Calculated properties

DFT-LDA gives BaLaO6ScZr (P2_1/m) a density of 6.27 g/cm³ and an energy above competing phases of 35 meV/atom.

G₀W₀@PBEsol gives Cu6AgAu6 (I4/mmm) (start: PBEsol) an inelastic mean free path of electrons at 5 eV by G0W0 from PBEsol of 3.4 nm.